the reactant complex of the gas-phase reaction Hf(MeCp)2(CH3)2 + HOSiH2OSiH2OH → Hf(OSiH2OSiH2OH)(MeCp)(CH3)2 + MeCpH, singlet; second reactant: a molecular model of a pair of neighbouring silanols; surface modeled: silica; MeCpH: 1-methylcyclopentadiene
functional: r2SCAN-D4//ωB97X-D3(BJ)
remark: not checked against measurements
relative enthalpy at 298 K (vs. separated reactants): -32.3 kJ mol⁻¹

product complex of the gas-phase oxygen transfer RhCp + N2O → RhOCp + N2, triplet
functional: ωB97M-V//ωB97X-D3(BJ)
remark: not checked against measurements
relative enthalpy at 298 K (vs. separated reactants): -225.1 kJ mol⁻¹

gas-phase adduct of Pt(CH3)2 with CH3OH preceding oxidative addition to form PtH(CH3O)(CH3)2, singlet
functional: ωB97M-V//ωB97X-D3(BJ)
remark: not checked against measurements
relative enthalpy at 298 K (vs. separated reactants): -63.0 kJ mol⁻¹

reaction intermediate of MoO2I2 + Al(CH3)2Cl → MoO2ClI + Al(CH3)2I (ligand exchange, gas phase), singlet, with both the old and the new bonds
functional: PW6B95-D3(BJ)//ωB97X-D3(BJ)
remark: not checked against measurements
relative enthalpy at 298 K (vs. separated reactants): -42.2 kJ mol⁻¹

reactant complex of the gas-phase abstraction Ru(acac)2(CO)2 + H → Ru(CH3C(O)CHC(CH2)O)(acac)(CO)2 + H2, doublet; acac: acetylacetonate
functional: PW6B95-D3(BJ)//ωB97X-D3(BJ)
remark: not checked against measurements
relative enthalpy at 298 K (vs. separated reactants): -1.2 kJ mol⁻¹

the product complex of the gas-phase reaction Si(CH3)2(N(CH3)2)2 + Si(NH2)4 → Si(CH3)2(NH2)(N(CH3)2) + Si(NH2)3(N(CH3)2), singlet; second reactant: a molecular model of an amino group; surface modeled: silicon nitride
functional: r2SCAN-D4//ωB97X-D3(BJ)
remark: not checked against measurements
relative enthalpy at 298 K (vs. separated reactants): -30.6 kJ mol⁻¹

post-reaction complex of the ligand exchange Al(CH3)3 + AlI3 → Al(CH3)2I + Al(CH3)I2 in the gas phase, singlet
functional: PBE0-D3(BJ)//ωB97X-D3(BJ)
remark: not checked against measurements
relative enthalpy at 298 K (vs. separated reactants): -149.0 kJ mol⁻¹

reaction intermediate of WO2Cl2 + BH3 → WH(O)2Cl + BH2Cl (ligand exchange, gas phase), singlet, with both the old and the new bonds
functional: PW6B95-D3(BJ)//ωB97X-D3(BJ)
remark: not checked against measurements
relative enthalpy at 298 K (vs. separated reactants): -50.1 kJ mol⁻¹